Computed values

| Compound | Functional | Remark | Reaction threshold energy from thermochemistry at 0 K [eV] |
|---|---|---|---|
| neutral loss of CF3 on electron ionization of gaseous Al(CF3)Cl2 (products: AlCl2⁺ + CF3 + 2 e⁻) | ωB97M-V//ωB97X-D3(BJ) | not checked against measurements | 11.12 |
| gas-phase dissociative ionization e⁻ + ZnMe(OCH2CF3) → Zn(OCH2CF3) + CH3⁺ + 2 e⁻ | PBE0-D3(BJ)//ωB97X-D3(BJ) | not checked against measurements | 13.12 |